DFT results

Crystal; Symmetry; Case; Method; Result
YHF2; Pnma; -; r²SCAN; "density 4.48 g/cm³; cohesive energy 5.20 eV/atom"
potassium scandium telluride KSc₂Te₃; P3̄m1; spin-orbit: if heavy; the Boltzmann equation for a metal (r2SCAN, scaled by Ziman's formula, with PBEsol's spin-orbit correction); phonon-limited resistivity at 77 K by Ziman's formula in r2SCAN, with any correction for spin-orbit coupling 13.28 μΩ cm
NaSr₂MgRe₂O₉ (102) surface; P4/mmm; -; r²SCAN; surface energy 0.9 J/m2
dysprosium indium germanide Dy₂InGe₂; P4/mbm; -; phonons alone in r2SCAN, at 300 K; mean free path of electrons at 300 K in r2SCAN 4.3 nm
NiCu₃Be₄ intermetallic; Im3̄m; spin-orbit: if heavy; anisotropic Eliashberg theory in r2SCAN; superconducting temperature by anisotropic Eliashberg theory in r2SCAN, with any correction for spin-orbit coupling 0.2 K
BaAu11Sn; C2/m; -; r²SCAN; bulk modulus 100 GPa
BaSrLa4Be2O10; P21; -; r²SCAN; net magnetic moment 0.0 μB/atom
RhPTe; P2₁3; temperature: 600, doping: 21; r2SCAN with spin-orbit coupling; "conductivity mass with 10²¹ electrons per cm³ at 600 K 1.50 mₑ; peak power factor with electrons at 600 K for 10 fs 64.0 μW/(cm K²); peak power factor with electrons at 600 K for 10 fs along the best axis 64.0 μW/(cm K²); conductivity mass with 10²¹ holes per cm³ at 600 K 0.51 mₑ; peak power factor with holes at 600 K for 10 fs 55.6 μW/(cm K²); peak power factor with holes at 600 K for 10 fs along the best axis 55.6 μW/(cm K²)"